{"compound": "InGa5P6", "space_group": "No. 115", "system": "neutral copper at an interstitial site, 24-atom supercell, referenced to the pure elements", "method": "hybrid DFT (HSE06)", "remark": "doubtful: it includes the strain energy of another functional's geometry", "defect formation energy [eV]": 2.31}
{"compound": "Nb3S4", "space_group": "No. 176", "system": "bromine atom occupying a sulfur lattice site (6-fold site), Br doping level: 6.25%", "method": "SOGGA11", "DOS within ~0.4 eV of E_F [states/eV per atom]": 0.417}
{"compound": "Ta4V2C3", "space_group": "No. 156", "system": "neutral missing carbon atom (site 2 of 3), 36-atom supercell, referenced to the pure elements", "method": "r²SCAN+SOC", "defect formation energy [eV]": 3.30}
{"compound": "BaGa3Al", "space_group": "I4mm", "system": "(100) surface, 6.8 Å film", "method": "WC", "DOS within ~0.2 eV of E_F [states/eV per atom]": 0.567}
{"compound": "ScPd2In7", "space_group": "I4/mmm", "system": "neutral C interstitial, 30-atom cell, from the pure elements", "method": "SevenNet-l3i5 (machine-learned potential)", "defect formation energy [eV]": 1.39}
{"compound": "Sr2Cu4Ga3Sn", "space_group": "No. 115", "method": "PET-OMAD-S (machine-learned potential)", "remark": "doubtful: the cell is unstable against strain in DFT", "incompressibility [GPa]": 66}
{"compound": "Ba3Zn2Sn4", "space_group": "No. 12", "method": "DFT (r2SCAN)", "DOS within ~0.4 eV of E_F [states/eV per atom]": 0.282}
{"compound": "SrMgPd4Sn2", "space_group": "No. 166", "system": "(11-20)-oriented surface, 9.0 Å thick film", "method": "r²SCAN+D3(BJ)-ATM", "vacuum work function [eV]": 3.95}
{"compound": "LaPtAuGa2", "space_group": "No. 129", "system": "(110)-oriented surface, 8.7 Å thick film", "method": "DFT (LDA)", "remark": "doubtful: it includes the strain energy of another functional's geometry", "E_surf [J m⁻²]": 1.31}
{"compound": "Cd2Hg2ZnTe5", "space_group": "No. 119", "system": "(100)-oriented surface, 9.1 Å thick film", "method": "DFT (r2SCAN)", "E_surf [J m⁻²]": 0.21}
{"compound": "UFe2P2", "space_group": "No. 129", "system": "manganese atom occupying an iron lattice site (4-fold site), Mn doping level: 25%", "method": "AM05", "remark": "doubtful: the average over energy may be far from the value at the Fermi level itself, and can even change the other way", "DOS within ~0.4 eV of E_F [states/eV per atom]": 1.082}
{"compound": "MgRh2PdB", "space_group": "P2/m", "system": "Li substituting for Pd, 1 in 6", "method": "r²SCAN+SOC", "DOS within ~0.4 eV of E_F [states/eV per atom]": 0.672}
{"compound": "Rb2Sn2O3", "space_group": "No. 166", "system": "neutral missing oxygen atom, 28-site supercell", "method": "PBE0@PBE", "calculated width of the largest electronic gap close to E_F [eV]": 1.630, "calculated energy of the lowest unoccupied state relative to the highest occupied state [eV]": 1.630}
{"compound": "Pd3Se2", "space_group": "No. 146", "system": "bromine atom occupying a selenium lattice site, 1 of 14 replaced", "method": "optB88-vdW", "DOS within ~0.4 eV of E_F [states/eV per atom]": 0.419}
{"compound": "nickel tantalate", "space_group": "No. 136", "system": "molybdenum atom occupying a nickel lattice site, 1 of 4 replaced", "method": "PBEsol+SOC", "total spin moment m_s of the cell [Bohr magnetons]": 7.989, "largest on-site spin moment [Bohr magnetons]": 2.223, "maximum absolute site-resolved orbital moment m_orb [Bohr magnetons]": 0.135}
{"compound": "D03-ordered triiron aluminide", "system": "calcium atom occupying an iron lattice site (next to 4 Al and 4 Fe), 1 of 24 replaced", "method": "DFT (r2SCAN)", "remark": "doubtful", "substitution energy E_sub [eV]": 2.74}
{"compound": "CsCdAs", "space_group": "No. 129", "method": "PET-OMAD-S (machine-learned potential)", "atomic volume [Å3/atom]": 30.5}
{"compound": "Ba2ScPd4Sb3", "space_group": "No. 115", "system": "bismuth atom occupying an antimony lattice site (5-fold site), Bi doping level: 16.7%", "method": "hybrid DFT (HSE06)", "DOS within ~0.4 eV of E_F [states/eV per atom]": 0.425}
{"compound": "ScIn2Al2N5", "space_group": "No. 44", "system": "cadmium atom occupying an aluminum lattice site, 1 of 10 replaced", "method": "DFT (PBEsol)", "calculated width of the largest electronic gap close to E_F [eV]": 1.408, "calculated energy of the lowest unoccupied state relative to the highest occupied state [eV]": 0.026}
{"compound": "HfCoNiGa", "space_group": "No. 216", "method": "PBEsol+DMFT", "maximum dynamically screened moment of a d shell in the paramagnetic state [Bohr magnetons]": 0.493, "largest unscreened (instantaneous) d-shell local moment [Bohr magnetons]": 1.462, "quasiparticle mass enhancement": 1.661}
{"compound": "CuAl11", "space_group": "No. 12", "method": "DFT (r2SCAN)", "calculated band gap [eV]": 0.00}
{"compound": "Al3As2Sb", "space_group": "No. 186", "method": "hybrid DFT (HSE06)", "lattice parameter a [angstrom]": 4.121, "c-axis length [angstrom]": 20.38, "mass per unit volume [g/cc]": 3.906, "average nearest-neighbor distance [angstrom]": 2.498, "closest atom–atom distance [angstrom]": 2.470}
{"compound": "Sr3Ca5", "space_group": "No. 65", "system": "yttrium atom occupying a strontium lattice site (next to 10 Ca and 2 Sr), Y doping level: 8.33%", "method": "DFT (PBEsol)", "DOS within ~0.4 eV of E_F [states/eV per atom]": 1.334}
{"compound": "ZnIn2GeO6", "space_group": "No. 146", "system": "magnesium atom occupying an indium lattice site (site 1 of 2), 1 of 8 replaced", "method": "DSH", "remark": "doubtful: the run may have ended in a false, metastable or unconverged electronic or spin state", "calculated width of the largest electronic gap close to E_F [eV]": 3.533, "calculated energy of the lowest unoccupied state relative to the highest occupied state [eV]": 0.000, "largest on-site spin moment [Bohr magnetons]": 0.173}
{"compound": "Ba2TiTaO6", "space_group": "Fm-3m", "system": "Mo substituting for Ta, 1 in 4", "method": "WC", "DOS within ~0.4 eV of E_F [states/eV per atom]": 0.180, "largest on-site spin moment [Bohr magnetons]": 1.613}
{"compound": "NaScAs2O7", "space_group": "No. 5", "system": "tin atom occupying an arsenic lattice site, Sn doping level: 25%", "method": "DD-RSH-CAM", "remark": "doubtful", "calculated width of the largest electronic gap close to E_F [eV]": 5.415}
{"compound": "RbCo3O6", "system": "film, in (010) orientation,, roughly 13 angstroms thick, using the ordered phase's crystallographic axes, outermost cobalt atoms replaced by rhodium", "method": "hybrid DFT (HSE06)", "total magnetic moment per atom [μB/atom]": 0.20}
{"compound": "La6RhSn2", "space_group": "No. 189", "system": "(10-10)-oriented surface, 14.7 Å thick film", "method": "r²SCAN+D3(BJ)-ATM+SOC", "remark": "doubtful: it includes the strain energy of another functional's geometry", "E_surf [J m⁻²]": 0.97}
{"compound": "Bi2In2GaSbSe9", "space_group": "No. 8", "method": "r²SCAN+D3(BJ)", "ΔH_f [eV/atom]": -0.50}
{"compound": "RhAuCu2", "space_group": "No. 123", "system": "(110)-oriented surface, 5.8 Å thick film", "method": "DFT (PBEsol)", "vacuum work function [eV]": 5.11}
{"compound": "NbMoCo4", "space_group": "No. 164", "system": "(10-10)-oriented surface, 8.1 Å thick film", "method": "DFT (PBEsol)", "DOS within ~0.2 eV of E_F [states/eV per atom]": 1.363, "DOS spin polarization near E_F [%]": -5.13}
{"compound": "Ti2Al", "space_group": "No. 194", "method": "r²SCAN+rVV10", "DOS within ~0.2 eV of E_F [states/eV per atom]": 1.024}